First-principles data

Ge4Se3S (P-1), As atom occupying a S lattice site, ordered phase of the alloy | r2SCAN+rVV10 | distance from the As atom to its nearest neighbour, Ge (charge 0): 2.51 Å | displacement of the As atom from the lattice site (charge 0): 0.27 Å | distance from the As atom to its nearest neighbour, Ge (charge -1): 2.52 Å | displacement of the As atom from the lattice site (charge -1): 0.17 Å